r2SCAN meta-GGA run on trigonal Hf3TiC2Sb2 (P3m1, no. 156) finished: band centre from the Fermi level (filled shells, Sb 5s) = -10.02 eV, electrons per atom (filled shells, Sb 5p) = 3.5, band centre from the Fermi level (filled shells, Sb 5p) = -3.63 eV
r2SCAN+rVV10 run on Y4BiSb2Se (P2/m) finished: band centre from the Fermi level (filled shells, Sb 5s) = -9.81 eV, electrons per atom (filled shells, Sb 5p) = 3.9, band centre from the Fermi level (filled shells, Sb 5p) = -2.91 eV, electrons per atom (filled shells, Se 4p) = 4.7, band centre from the Fermi level (filled shells, Se 4p) = -4.68 eV
r2SCAN+rVV10 run on orthorhombic Ba2GaTeS5 (Cmc21, no. 36) finished: band centre from the Fermi level (filled shells, Te 5s) = -12.02 eV, electrons per atom (filled shells, Te 5p) = 3.3, electrons per atom (filled shells, S 3p) = 4.9, band centre from the Fermi level (filled shells, S 3p) = -3.17 eV
r2SCAN+rVV10 run on trigonal La3SeS2 (P-3m1, no. 164) finished: band centre from the Fermi level (filled shells, S 3p) = -4.69 eV
r2SCAN meta-GGA run on CuIn4SbS8 (R3m) finished: band centre from the Fermi level (filled shells, Sb 5s) = -7.93 eV, electrons per atom (filled shells, Sb 5p) = 2.2, electrons per atom (filled shells, S 3p) = 4.7, band centre from the Fermi level (filled shells, S 3p) = -3.45 eV
r2SCAN+rVV10 run on rhombohedral La8SiAs3Te4 (R-3m, no. 166) finished: band centre from the Fermi level (filled shells, Te 5p) = -3.59 eV
r2SCAN+rVV10 run on monoclinic La10Ge3Se7 (C2/m, no. 12) finished: band centre from the Fermi level (filled shells, Ge 4p) = -1.53 eV, electrons per atom (filled shells, Se 4p) = 4.5, band centre from the Fermi level (filled shells, Se 4p) = -4.17 eV
r2SCAN+rVV10 run on Tl8HgS4 (R-3m) finished: band centre from the Fermi level (filled shells, S 3p) = -3.02 eV
r2SCAN meta-GGA run on Chevrel-phase TlMo6S8 finished: band centre from the Fermi level (filled shells, S 3p) = -3.68 eV
r2SCAN meta-GGA run on orthorhombic Zr2As2TeS (Imm2, no. 44) finished: band centre from the Fermi level (filled shells, Te 5s) = -11.26 eV, electrons per atom (filled shells, Te 5p) = 4.2, band centre from the Fermi level (filled shells, Te 5p) = -2.92 eV, electrons per atom (filled shells, S 3p) = 4.7, band centre from the Fermi level (filled shells, S 3p) = -2.89 eV
r2SCAN+rVV10 run on tetragonal Sn3PSe2 (I4/mmm, no. 139) finished: band centre from the Fermi level (filled shells, Se 4p) = -3.56 eV
r2SCAN meta-GGA run on YFe2BC (Cmcm) finished: band centre from the Fermi level (filled shells, C 2p) = -3.33 eV